Within HSE06, Br3ClCuGa (space group P1, #1) (remark: doubtful) is found to have a harmonic mean of the directional hole effective masses of 1.706 m₀.

Si2Sn3 (space group R-3m, #166) (-2% biaxial strain parallel to (0001)) was studied in vdW-DF-C09, where its N(E) within ~0.2 eV of E_F equals 0.088 states/eV per atom, its strain-induced change in total energy equals 8.809 meV atom⁻¹ and its ⟨σ_∥⟩ (tension positive) equals -2.350 GPa.

La2MgO6Zr (space group R-3, #148) was studied in r2SCAN+rVV10, where its harmonic mean of the directional hole effective masses equals 1.135 m₀.

Br3HgK (space group Pm-3m, #221) (in the TlHgBr3 lattice) was studied in PBEsol, where its N(E) within ~0.2 eV of E_F equals 0.168 states/eV per atom.

In2LuNi (space group Cmcm, #63) ((001) biaxial strain, ε_∥ = +2.4%, ε_⊥ = 0) was studied in PET-MAD-S 1.6 (machine-learned potential), where its strain-induced change in total energy equals 11.79 meV atom⁻¹ and its ⟨σ_∥⟩ (tension positive) equals 3.826 GPa.

Pd2PtZn6 (space group C2/m, #12) (-0.75% biaxial strain parallel to (001)) was studied in r2SCAN+SOC, where its N(E) within ~0.2 eV of E_F equals 0.246 states/eV per atom.

Within PBEsol, Pd9Ni2Au (space group P4/mmm) is found to have a N(E) within ~0.4 eV of E_F of 1.496 states/eV per atom, a degree of spin polarisation around E_F of -32.28 %, a largest local magnetic moment (spin contribution) of 0.827 μ_B, an E_MAE (easy axis > 0) of 0.006 meV atom⁻¹, a magnetocrystalline anisotropy energy per unit volume (positive values favor an easy axis) of 0.066 MJ/m³ and an orbital magnetic moment μ_L of the most magnetic species of 0.108 μ_B.

ScBi3Sb2Te9 (space group P3m1) (+0.5% uniaxial strain along [11-20]) was studied in rev-vdW-DF2, where its volume equals 33 Å^3/atom.

OsS2 (space group Pnnm, #58) (in the FeS2 lattice) was studied in PBE0, where its calculated direct gap E_g,dir equals 2.810 eV.

Al4Ga4Se7Te (space group P3m1, #156) was studied in r2SCAN+D3(BJ), where its electron effective mass m* equals 0.58 m₀.

Within HSE06, rocksalt InP (+2.4% [110] uniaxial strain, lateral dimensions fixed) is found to have a calculated E_gap of 0.0 eV. Experiment gives unstrained InP (F-43m) a band gap of 1.34 eV (298 K).

CdHg2Te4Zn (space group I-4, #82) (-0.8% biaxial strain parallel to (001)) was studied in SOGGA, where its strain-induced change in total energy equals 0.654 meV atom⁻¹ and its ⟨σ_∥⟩ (tension positive) equals -0.365 GPa.